Computed values

Q: What does RPBE give for Mo solute at the Σ3 (111)[1-10] STGB in fcc Rh (one solute per 0.75 nm² of boundary area) (remark: only its sign in r2SCAN was checked against measurements)?
A: The ΔW_sep per solute atom (Rice-Wang), solute at the most stable site of either fracture surface, negative for embrittlement is -0.27 eV.